r2SCAN meta-GGA gives an O atom (bonded to 2 In and 1 Ga; 2.60 Å from the defect) at an O vacancy holding two H (charge 0; as two H on metals; the missing O was bonded to 3 In and 1 Zn; nearest metals Zn at 1.9 Å, In at 2.2 Å, In at 2.2 Å, In at 2.3 Å and Zn at 3.0 Å) in am-InGaZnO$_4$ (remark: not checked against measurements; a learned potential made the glass; with the core hole its sign may differ) an initial-state O 1s core-level binding energy shift relative to the O average in the defect-free film of -0.19 eV and a defect-induced initial-state shift in the O 1s binding energy of the same atom of -0.08 eV.